4H-SiC (space group P63mc), Si on C's site next to interstitial F, on the hexagonal site of C, net spin 0 μB at charge +1 and 1 μB at charge 0, in a metastable form at charge +1 / DD-r²SCAN (remark: one charge is never the lowest (negative U)) / mass-weighted structural difference ΔQ = (Σ mi ΔR_i²)^½ between charge states +1 and 0: 5.54 amu^½ Å / maximum displacement of any atom between the q = +1 and q = 0 geometries: 0.93 angstrom